Computed values

compound; symmetry; functional; remark; ΔE_f [eV atom⁻¹]
CHfMo5N5; No. 156; LDA; doubtful: it includes the strain energy of another functional's geometry; -0.8